Simulation summary

amorphous HfO2 with 6.7×10¹⁴ F atoms/cm², etch step *HfF4 + HCl(g) → *HfF4-Cl + H (on 1 O), where Cl is shared with Hf (HCl splitting its H-Cl bond), initial first coordination shell of one Hf: O at 1.96, 2.03, 2.03 Å and F at 2.16, 2.18, 2.25, 2.43 Å, in-plane cell area 1.19 nm² by r²SCAN+rVV10 (remark: one patch of a glass that a learned potential made; one site of one small amorphous model; the saddle covers only a later part of the step; the saddle may be that of another motion; the surface is metastable, as it has a lower form) => qTS(Hf) of the reacting atom (Bader) 2.78 e, qTS(O) of the reacting atom (Bader) -1.35 e, qTS(Cl) of the reacting atom (Bader) -0.69 e, qTS(H) of the reacting atom (Bader) 0.62 e